Computed values

PBE+D3(BJ) gives BiSbSe2Te (space group R3m) a hole effective mass mh* harmonically averaged over directions of 0.129 m_e, a G_VRH of 24.63 GPa, a Hill Young's modulus EH of 61.21 GPa, a c11 of 83.60 GPa and a c12 of 24.11 GPa.

r²SCAN+rVV10 predicts that ordered Mo0.75W0.25Se2 (space group Pmm2) has a hole effective mass mh* harmonically averaged over directions of 0.845 m_e.

PBEsol predicts that Ba2ScTaO6 (space group Pmm2) has a hole effective mass mh* harmonically averaged over directions of 1.635 m_e.

GLLB-SC gives InPS4 (space group I-4) a hole effective mass mh* harmonically averaged over directions of 1.007 m_e.